Q: What does HSE06 give for Rh at an interstitial site (Rh_i) in silicon (Si) (charge state +1, S = 1, approximately Td symmetry)?
A: The combined contribution of all rhodium atoms to the net spin magnetisation is 0.85 electrons and the combined contribution of all silicon atoms to the net spin magnetisation is 1.15 electrons.